1. gas-phase dissociation Ir(NMe2)⁺ → Ir + NMe2⁺ (rearranged): ωB97M-V//ωB97X-D3(BJ) (remark: not checked against measurements; a ground state's spin is unsure) energy of dissociation at 0 K 1.21 eV
2. otherwise bare Si(001)-2×1, band of the bend of SiH bonded to two Si and Sn (the higher in wavenumber of 2 such; one mode per cell) at the reacting site before the step H* + H* → H2(g) (at the two atoms of one dimer (Si-H and Sn-H)), 2.4 nm² cell: PBEsol harmonic frequency 587 1/cm
3. substitutional palladium impurity on a host site 4.0 Å below the stepped (321) face of molybdenum: BEEF-vdW on rescaled rev-vdW-DF2 geometries (remark: the same calculation in rev-vdW-DF2 missed its lab check on pure metals) energy to replace one molybdenum atom with palladium using the elemental solids as reservoirs 0.89 eV
4. hydroxylated wurtzite ZnO(10-10), with 3.0 terminal OH, 3.0 bridging OH and 3.0 H2O per nm², reaction O-H* + MoO2Cl2 → O-MoO2Cl* + HCl (first ligand exchange), 1.34 nm² cell: transition-state theory on r2SCAN+rVV10 (remark: this method missed its lab check on barriers; other bonds change too; the products lie above the transition state) log10(k<sub>f</sub>/s⁻¹) at 100 °C starting from the adsorbed pre-reaction complex 7.1, log10(k<sub>f</sub>/s⁻¹) at 200 °C starting from the adsorbed pre-reaction complex 8.4, log10(k<sub>f</sub>/s⁻¹) at 300 °C starting from the adsorbed pre-reaction complex 9.3, log10(k<sub>f</sub>/s⁻¹) at 400 °C starting from the adsorbed pre-reaction complex 9.9
5. Al diffusion along the Σ13 (510)[001] symmetric tilt grain boundary in fcc Cu: PBEsol (remark: the same calculation in r2SCAN missed its lab check) energy barrier for migration along [001] of the pair formed by Al on a Cu site and a Cu vacancy 0.82 eV, energy barrier for migration along [1-50] of the pair formed by Al on a Cu site and a Cu vacancy 1.64 eV, Al interstitial(cy) migration barrier along [001] 0.55 eV
6. Si-terminated IrSi(011) slab with one H atom substituted for Si in its uppermost atomic plane, axes b < a < c, H sits at the side of the vacancy, whose formation is included: RPBE on rescaled rev-vdW-DF2 geometries (remark: the same calculation in rev-vdW-DF2 missed its lab check on pure metals) ΔE<sub>sub</sub> for H replacing Si, gas-phase ½ H<sub>2</sub> and solid Si references 1.69 eV
7. sublimation 1/2 Al2(C6H14NO)2(tBu)4(s) → AlC14H32NO(g) (C6H14NO has SMILES CC(C)(C)NCC[O-]), molecular crystal, space group P21/c, 2 formula units per primitive cell, hypothetical packing copied from the Ga analogue: rev-vdW-DF2 (remark: this method missed its lab check on differences between like compounds; this functional's sublimation energies depend on the pseudopotentials) sublimation energy at 0 K without ZPE 115.9 kJ/mol, enthalpy of sublimation at 298 K, estimated as the static sublimation energy minus 2RT 111.0 kJ/mol
8. germanium-I, nearest-neighbor P<sub>Ge</sub>–v<sub>Ge</sub> pair, at the measured lattice, charge 0, spin 1/2, about Cs symmetry, nucleus: Ge with 4 Ge at 2.44 to 2.47 Å, 4.18 Å from the atom with the most spin, mean of 2 alike: DD-PBE0 on HSE06 geometries (remark: probably depends on the cell's size; sensitive to the k-mesh) Voronoi spin population of the atom 0.035 electrons
9. the gas-phase protolysis SiH2I2 + HBr → SiH2BrI + HI: ωB97X-D3(BJ) distance between the Si and I atoms of the reacting bond in the first reactant 2.41 Å, Mayer bond order of the first reactant's reacting silicon–iodine bond 1.18, Hirshfeld charge of Si in the first reactant 0.24 e, reacting H-Br bond distance in reactant 2 1.42 Å, MBO of the reacting H–Br bond in reactant 2 0.99
10. a 2-atom Ti cluster on hydroxylated α-Al2O3(0001), with 15.3 bridging OH per nm², lowest form found, including any reaction with the surface: rev-vdW-DF2 (remark: the same calculation in r2SCAN+rVV10 missed its lab check; includes the adatoms' reaction with the surface's H; it reacts with the surface, and a lower structure may well be missing) per-atom dissociation energy of the supported cluster into isolated adatoms -1.71 eV
11. β-Si<sub>3</sub>N<sub>4</sub>(0001) with surface densities of 6.0 nm⁻² for NH<sub>2</sub> and 6.0 nm⁻² for NH, band of the twist of NH2 bonded to Hf and Si (mixed with the rock of NH2 bonded to Hf and Si; the lower in wavenumber of 2 such; 2 modes per cell) at the reacting site after the step N-HfCl3* + N2H4 → N-HfCl2(NHNH2)* + HCl (earlier: HfCl4 binds at N-H and loses Cl as HCl), 1.5 nm² cell: PBEsol (remark: not checked against measurements; the product may have lower forms; rough, from few k-points) IR intensity per cell summed over both in-plane directions 200 km/mol
12. a free-standing (100) film of 6 cation layers cut from non-polar orthorhombic (Pbcn) HfO2, indexed on a 4.9 × 5.7 × 5.2 Å cell, at -3% biaxial strain, bare: r2SCAN+rVV10 (remark: not checked against measurements; it may have no barrier to the lower form; only metastable) specific surface energy (mean of both faces, relative to the equally strained crystal) 2.5 J m⁻², total energy minus that of the strain-free bulk P21/c structure 880.9 meV per cation, excess energy over the most stable geometry identified for the same slab 185 meV per cation, absolute difference in E<sub>vac</sub> between the top and bottom surfaces 0.24 eV
13. amorphous phase of In-Ga-Zn-O with 1:4:1 cation stoichiometry, O atom (neighbours Ga at 1.86 Å (which has 4 O), Ga at 1.87 Å (4 O), In at 2.10 Å (4 O); 2.46 Å from the defect) at interstitial H (charge -1; as H on metal; nearest metals Ga at 1.8 Å, In at 1.9 Å, Ga at 2.8 Å, Ga at 3.0 Å and Zn at 3.2 Å): HSE06 on r2SCAN geometries (remark: such values missed their lab check; a learned potential made the glass; usually not the lowest form at this charge) NQCC C_Q for ¹⁷O 3.34 MHz, asymmetry η<sub>Q</sub> of the quadrupole coupling tensor 0.34
14. Ru(C6H6)(tmm) adsorbed on Ru(0001) precovered with 7.5 CO per nm², 1.59 nm² cell, tmm: trimethylenemethane: rev-vdW-DF2 sum of net atomic Bader charges over the adsorbate 0.24 e, work function change upon adsorption, ΔΦ -0.91 eV, ω<sub>max</sub> of the adsorbate (harmonic) 3127 1/cm
15. a-SiO<sub>2</sub> (4.1 F/nm²), O atom (bonded to C and Hf; one of 3 alike) of intact adsorbed Hf(OMe)4, coverage 0.69 per nm²: HSE06 ΔSCF on r2SCAN+rVV10 geometries (remark: not checked against measurements; one small patch, and a learned potential made the glass; the surface is metastable, as it has a lower form; at best metastable, as a reacted form is lower) O 1s core-electron binding energy shift (ΔCEBE) relative to O bonded to both C and Hf in gas-phase tetramethoxyhafnium 0.69 eV
16. the reaction NH3* → NH2* + H* on Rh(111) precovered with 2.5 Me-amd per nm², 1.57 nm² cell, Me-amd: N,N'-dimethylacetamidinate: optB88-vdW//rev-vdW-DF2 (remark: the same calculation in rev-vdW-DF2 missed its lab check on clean surfaces' barriers) activation barrier relative to the adsorbed reactant 1.29 eV, E<sub>TS</sub> − E(separately adsorbed products) 1.24 eV, transition-state level on the energy profile, with the gas-phase reactant as zero 0.42 eV
17. thermal ALD of HfSi on Si-terminated HfSi(210) (axes b < c < a) from HfBr<sub>4</sub>, then SiHCl<sub>3</sub>, then H<sub>2</sub>, doses: 10 Pa for 2 s then 100 Pa for 10 s then 100 Pa for 10 s, with 5 s purges: a mean-field microkinetic model on optB88-vdW//rev-vdW-DF2 (worse than guessing on published processes) (remark: this model missed its lab check; some by-products' volatility is assumed; no growth of HfSi, with solid HfCl3 favoured; that may be false, as this functional puts deposition too far uphill) net growth per cycle (GPC) of Hf at 100 °C 0.00 atoms/nm², net growth per cycle (GPC) of Si at 100 °C 0.00 atoms/nm²
18. reconstructed amorphous InGaZnO<sub>4</sub> with OH, plus 0.9 HCl per nm², recoil ejection of Cl from the surface, kick along the outward normal to the Cl atom, which has 1 Cl-In bond to the surface and is outermost, 1.16 nm² cell at 0 K, one trajectory after a recoil of 4.817 eV: r2SCAN molecular dynamics (remark: a learned potential made the glass) normal kinetic energy of the Cl atom at 10.3 fs 4.28 eV, normal kinetic energy of the Cl atom at 22.3 fs 3.37 eV, normal kinetic energy of the Cl atom at 34.3 fs 2.67 eV, normal kinetic energy of the Cl atom at 47.8 fs 2.12 eV, normal kinetic energy of the Cl atom at 62.8 fs 1.71 eV
19. amorphous Ga-Zn oxide (Ga:Zn = 1:2), O atom (bonded to 1 Ga and 3 Zn; 2.74 Å from the defect) at interstitial H (charge -1; as H on metal; nearest metals Zn at 1.6 Å, Zn at 1.7 Å, Zn at 2.0 Å, Zn at 2.7 Å and Zn at 3.4 Å): r2SCAN (remark: such values missed their lab check; a learned potential made the glass; usually not the lowest form at this charge) NQCC C_Q for ¹⁷O -3.04 MHz, asymmetry η<sub>Q</sub> of the quadrupole coupling tensor 0.79
20. 1,3-cyclohexadiene on the Pt(111) surface, chd: 1,3-cyclohexadiene: detailed balance with unit sticking on optB88-vdW//rev-vdW-DF2 (remark: the same calculation in rev-vdW-DF2 missed its lab check on binding energies) log10 of the rate constant for desorption in s⁻¹ at 200 °C -5.5, log10 of the rate constant for desorption in s⁻¹ at 300 °C -1.3, log10 of the rate constant for desorption in s⁻¹ at 400 °C 1.6
21. gaseous SnH2Cl, name: chlorodihydridotin: binary-encounter-Bethe (BEB) theory on G0W0 levels//ωB97X-D3(BJ) (remark: this method missed its lab check) peak value of the total electron ionisation cross-section Q<sub>ion</sub> 8.79 Å²
22. gas-phase ligand exchange Ta((CH3)3CN)(N(CH3)2)3 + AlH(CH3)2 → TaH((CH3)3CN)(N(CH3)2)2 + Al(N(CH3)2)(CH3)2: collision-limit rate theory on ωB97M-V//ωB97X-D3(BJ) (remark: not checked against measurements; no saddle was found, and the real rate may be far lower; the pair may be trapped as a complex) log10 k<sub>∞</sub> at 100 °C (upper limit, k<sub>∞</sub> in cm³ molecule⁻¹ s⁻¹) -9.5, log10 k<sub>∞</sub> at 200 °C (upper limit, k<sub>∞</sub> in cm³ molecule⁻¹ s⁻¹) -9.5, log10 k<sub>∞</sub> at 300 °C (upper limit, k<sub>∞</sub> in cm³ molecule⁻¹ s⁻¹) -9.4, log10 k<sub>∞</sub> at 400 °C (upper limit, k<sub>∞</sub> in cm³ molecule⁻¹ s⁻¹) -9.4
23. free monolayer of h-BN, one impact of a neutral 25 eV Ne atom, incident along the normal, on a line that passes 0.71 Å from B at the top and 0.73 Å from N at the top, slab at 0 K, depths below the host's highest atom, negative above it: r2SCAN molecular dynamics (remark: one trajectory, not a mean) kinetic energy (KE) of the bombarding particle after 0.8 fs 25.00 eV, kinetic energy (KE) of the bombarding particle after 5 fs 24.69 eV, kinetic energy (KE) of the bombarding particle after 9.3 fs 21.88 eV, kinetic energy (KE) of the bombarding particle after 14.7 fs 7.95 eV, kinetic energy (KE) of the bombarding particle after 35.5 fs 1.12 eV, kinetic energy (KE) of the bombarding particle after 52.9 fs 1.43 eV
24. Ga<sub>3</sub>AlP<sub>4</sub> (space group P-43m, No. 215), Re<sub>Ga</sub> defect, an ordered alloy: HSE06 nearest-neighbour Re–P distance, charge state +2 2.30 Å, distance of the Re atom from the lattice site, charge +2 0.01 Å, nearest-neighbour Re–P distance, charge state +1 2.30 Å, distance of the Re atom from the lattice site, charge +1 0.01 Å, nearest-neighbour Re–P distance, charge state 0 2.30 Å, distance of the Re atom from the lattice site, charge 0 0.01 Å